Crystal, Symmetry, Theory, Volume [Å³ per atom]
trigonal TiTa₆V₁₂WS₃₈, P3, DFT-r2SCAN, 19.3
LaYPd6, P4/mmm, DFT-r2SCAN, 17.8
Si9P4S12, I-43m, DFT-r2SCAN, 23.5
monoclinic Al₃O₄, C2, DFT-r2SCAN, 9.0